Calculated properties

- Bi2Sn2Ni3 in No. 12: GGA-PBEsol average volume per atom 18.9 A^3/atom